First-principles data

compound  space group  system  theory  remark  result
bare Ru(0001)  -  reaction Ru(dmpd)2 → C14H21Ru* + H* (by C-H scission; Ru(dmpd)2 = bis(2,4-dimethylpentadienyl)ruthenium) at a full inhibitor layer of butanethiol (bound by BuSH → C4H9S* + ½ H2; 5.7 per nm²), 1.57 nm² cell, gas at 10 Pa  transition-state theory on r²SCAN+rVV10  not checked against measurements; a surface atom is drawn up, over an unknown barrier; from a constrained structure, not a true saddle; with estimated vibrations  Arrhenius activation energy E$_{a}$ with the adsorbed state as initial state, T = 250 °C 5.95 eV; log10 of the frequency factor for reaction of the adsorbed molecule in s⁻¹ at 250 °C 12.3; base-10 logarithm of the unimolecular rate constant from the adsorbed state in s⁻¹ at 250 °C -45.0; decadic logarithm of the reaction probability per incident molecule at 250 °C -59.7
fcc rhodium (111) junction containing 12.4 chlorine atoms per square nanometre at the interface  -  written from bottom to top, close-packed rows parallel, upper lead a twin of the lower  LAK + Landauer transport  the same calculation in r2SCAN missed its lab check on sharp joins of pure metals; an idealized interface; tunneling, so only an order of magnitude  Sharvin-corrected specific resistance 57.8 fΩ m²; electron reflection coefficient R (mean) 99.2 %; Landauer conductance per unit cross-sectional area 0.01716 ×10¹⁵ S/m²
β-Ga$_{2}$O$_{3}$  #12  aluminum substitutional on gallium (AlGa), neutral defect on the tetrahedral Ga site, concentration 1 × 10²⁰ cm⁻³, directionally averaged  HSE06 (partly with r²SCAN force constants) + T-matrix and Boltzmann transport  the same calculation in r2SCAN missed its lab check  κ$_{L}$ (300 K, boundary MFP 20 nm) 5.40 W/m-K; κ$_{L}$ (300 K, boundary MFP 100 nm) 8.65 W/m-K; κ$_{L}$ (300 K, boundary MFP 1000 nm) 13.0 W/m-K
Ti$_{5}$Si$_{3}$  #193  oxygen interstitial migration, along [001], the fastest diffusion direction  RPBE + harmonic transition-state theory on rescaled r²SCAN geometries and vibrations  not checked against measurements  log₁₀[D(100 °C)/(m² s⁻¹)] -36.6; log₁₀[D(400 °C)/(m² s⁻¹)] -23.2; log₁₀[D(800 °C)/(m² s⁻¹)] -16.9; Arrhenius activation energy E$_{a}$ of diffusion at 400 °C 2.23 eV; log10 of the diffusion pre-exponential factor D$_{0}$ (m²/s) at 400 °C -6.5
free-standing (011) slab of polar orthorhombic (Pca21) HfO$_{2}$ with 8 cation layers  -  polar axis c, with 1 × (O²⁻ added on the positive face and O²⁻ taken off on the negative face) per 37 Å² cell  r²SCAN+rVV10  not checked against measurements; includes the effect of the field from its faces' net charge; it may have no barrier to the lower form; rough, as the bare film leaves this phase; only metastable  E(film with charges on its faces) − E(bare film), per charge pair 1.672 eV
reaction AlH$_{3}$Cl* + NiCl* → AlH$_{2}$Cl* + NiHCl* on the Al/Ni-terminated NiAl(110) surface  -  -  rev-vdW-DF2  this method puts whole depositions too far uphill  reaction energy with each species adsorbed separately -0.23 eV
clean (110)-oriented RuAl surface  -  surface Ru atom (bonded to 6 Al and 4 Ru, and to 2 C of the adsorbate; 0.2 Å above the adsorbate-free surface's top heavy atom) beside intact adsorbed thiophene, areal coverage of 1.00 per square nanometer  RPBE ΔSCF on r²SCAN+rVV10 geometries  its lab check passed, but had no case like this; its calibration, in a metal, may not carry over; at best metastable, as a reacted form is lower  Fermi-referenced Ru 3d5/2 XPS binding energy calibrated to a single measured peak 278.99 eV
gas-phase dissociation Ru(C2Me2)(CO)4 → Ru(CO)4 + MeC≡CMe  -  C2Me2: 2-butyne  B2GP-PLYP-D3(BJ)//ωB97X-D3(BJ)  not checked against measurements  bond dissociation energy at 0 K 1.13 eV
single In_Al defect 4.0 Å beneath the Al-terminated Al$_{3}$Ti(110) surface  -  -  rev-vdW-DF2  not fully relaxed  In height above the topmost atoms of the clean surface -3.91 Å; off-centre displacement of the indium atom 0.05 Å; d$_{min}$(In–Ti) 2.77 Å; d$_{min}$(In–Al) 2.90 Å; Bader net atomic charge Q(In) -0.77 e; largest atomic displacement in the host lattice 0.13 Å
Si atom occupying one Sc site at a Σ11 (113)/[1-10] symmetric tilt grain boundary in Cu3Au-type Al$_{3}$Sc  -  areal solute density 1/1.11 nm⁻²  r2SCAN  not checked against measurements  Rice-Wang change in work of separation per solute atom, solute at its most stable site on either fracture surface (negative if embrittling) -0.14 eV; W$_{sep}$(segregated) − W$_{sep}$(clean), solute at the lowest-energy site on either fracture surface -0.02 J/m^2; surface segregation energy from a substitutional site in bulk Al$_{3}$Sc, solute at its most stable site on either fracture surface (negative if bound) -1.50 eV
a-InGaZnO$_{4}$ at a low density of 5.53 g/cm³  -  O atom (bonded to 2 In and 1 Ga; to 3 In and 1 Ga without the defect; 1.74 Å from the defect) at interstitial H (charge -1; as a hydroxyl; nearest metals Zn at 2.4 Å, In at 2.5 Å, In at 2.5 Å, In at 2.6 Å and Ga at 2.9 Å)  r2SCAN  not checked against measurements; a learned potential made the glass; it may ionize in a larger cell; metals trap two of the electrons, and in HSE06 such forms are almost never as stable as charge +1; without the cell's charged background, about 0.2 eV higher per unit of positive charge; with the core hole its sign may differ  ΔE$_{B}$(O 1s, initial state) with respect to the pristine-film O average 0.37 eV; initial-state ΔBE(O 1s) vs. the same atom without the defect -0.19 eV
SiClBrI⁺ → SiBrI⁺ + Cl (gas phase)  -  -  ωB97M-V//ωB97X-D3(BJ)  not checked against measurements  E$_{diss}$ at 0 K 4.34 eV